Calculated properties

rVV10 predicts that the (100) BaCuSi surface in P4/nmm (d_slab = 10.4 Å) (remark: doubtful: it includes the strain energy of another functional's geometry) has a surface energy σ of 0.8 J m⁻².

vdW-DF2 predicts that the (001) IrPd8 surface in I4/mmm (d_slab = 7.7 Å) (remark: doubtful: it includes the strain energy of another functional's geometry) has a surface energy σ of 1.1 J m⁻².

r²SCAN+D4 predicts that the (100) Cu3InSe4 surface in I-42m (d_slab = 11.2 Å) (remark: doubtful: it includes the strain energy of another functional's geometry) has a surface energy σ of 0.9 J m⁻².

PBEsol gives the (001) IrPTe surface in Pbca (d_slab = 12.2 Å) a surface energy σ of 0.9 J m⁻².

LDA predicts that the (110) surface of NbIrCuAl in F-43m (6.5 Å film) (remark: doubtful: it includes the strain energy of another functional's geometry) has a surface energy σ of 2.5 J m⁻².

PET-OMAD-S (machine-learned potential) gives the (10-10) Y3GeTe2 surface in P-3m1 (d_slab = 11.0 Å) a surface energy σ of 1.1 J m⁻².

r²SCAN+SOC predicts that the (110) surface of Ba3ZnN2O in P4/mmm (11.5 Å film) has a surface energy σ of 0.4 J m⁻².

PBEsol gives the (100) Ba2InO3Cl surface in P4/nmm (d_slab = 10.5 Å) a surface energy σ of 0.7 J m⁻².

HISS+SOC predicts that the (100) NaCa3Bi2H surface in Immm (d_slab = 9.2 Å) (remark: doubtful: it includes the strain energy of another functional's geometry) has a surface energy σ of 0.8 J m⁻².

AM05 predicts that the (110) surface of RuNiCuAl2 in I4mm (8.4 Å film) (remark: doubtful: it includes the strain energy of another functional's geometry) has a surface energy σ of 2.3 J m⁻².

HSE06 gives the (001) Sc3Se2S surface in Immm (d_slab = 22.8 Å) (remark: doubtful: it includes the strain energy of another functional's geometry) a surface energy σ of 0.7 J m⁻².

HSE06 predicts that the (10-10) YPtNi surface in P-62m (d_slab = 17.6 Å) (remark: doubtful: it includes the strain energy of another functional's geometry) has a surface energy σ of 1.6 J m⁻².